Computed values

| Compound | Symmetry | Case | Method | Remark | Fermi surface area summed over both spins [Å⁻²] | Mean Fermi velocity [×10⁵ m/s] | Density of states at the Fermi level [states/(eV atom)] |
|---|---|---|---|---|---|---|---|
| Al | Fm-3m | - | r²SCAN | not checked against measurements | 57.6 | 16.7 | 0.375 |
| B2 RhZn | - | - | LAK | not checked against measurements | 41.6 | 8.09 | 0.443 |
| LuOs2Si2 | I4/mmm | - | TASK | not checked against measurements | 25.7 | 5.68 | 0.498 |
| Li2RhGa | F-43m, No. 216 | - | TASK | not checked against measurements | 31.6 | 9.42 | 0.280 |
| HfRuP | P-62m | - | TASK | not checked against measurements; the lattice has imaginary phonons at 295 K in one or more functionals | 18.4 | 3.18 | 0.687 |
| LuGa3 | Pm-3m | - | GGA-PBEsol | not checked against measurements | 33.7 | 9.94 | 0.427 |
| L12-ordered CuAu3 | - | - | LAK | not checked against measurements | 31.4 | 12.4 | 0.272 |
| Y2Rh3Ge | R-3m, No. 166 | - | r²SCAN | not checked against measurements | 22.6 | 5.25 | 0.526 |
| beta1-Ni3Si | - | - | LAK | not checked against measurements | 14.0 | 1.93 | 0.588 |
| ThCr2Si2-type ScCo2Si2 | - | - | RPBE | not checked against measurements | 21.1 | 4.28 | 0.546 |
| Ti3B4 | Immm, No. 71 | - | LAK | not checked against measurements | 21.5 | 4.96 | 0.282 |
| Ag2ScAl | Fm-3m | - | LAK | not checked against measurements | 20.1 | 6.63 | 0.367 |
| LaCu2 | P6/mmm, No. 191 | - | GGA-PBEsol | not checked against measurements | 27.8 | 6.15 | 0.585 |
| half-Heusler MgPdSb | - | - | RPBE | not checked against measurements | 25.6 | 8.42 | 0.439 |
| AuCu3-type YSn3 | Pm-3m, No. 221 | - | RPBE | not checked against measurements | 31.8 | 10.0 | 0.590 |
| B2 CuBe | - | - | r2SCAN+SOC | not checked against measurements | 48.1 | 12.3 | 0.234 |
| ε-Cu3Sn | Pmmn | with the a axis shorter than b | HSE06 | not checked against measurements | 30.7 | 13.0 | 0.211 |
| MgAg2In | Fm-3m | - | r2SCAN+SOC | not checked against measurements; the lattice has imaginary phonons at 295 K in one or more functionals | 25.1 | 14.6 | 0.202 |
| Ti2PbC | P6_3/mmc, No. 194 | - | RPBE | not checked against measurements | 23.5 | 4.80 | 0.598 |
| C49 HfSi2 | Cmcm, No. 63 | - | r²SCAN | not checked against measurements | 13.7 | 7.16 | 0.211 |
| AlB2-type MgB2 | - | - | HSE06 | not checked against measurements | 31.4 | 10.3 | 0.197 |
| CuS2 | Pnnm | - | HSE06 | not checked against measurements | 25.1 | 7.41 | 0.352 |
| L12 NbZn3 | - | - | r²SCAN | not checked against measurements | 20.4 | 6.50 | 0.321 |
| CsCl-type MgRh | Pm-3m | - | HSE06 | not checked against measurements | 38.9 | 9.73 | 0.371 |